First-principles data

substitutional Ti (Ni site) at the (110) twin boundary of NiSi in the MnP structure, solute coverage of 1.47 nm⁻² | RPBE (remark: not checked against measurements) | segregation energy relative to the equivalent site in bulk NiSi (negative if bound), most stable site: -0.66 eV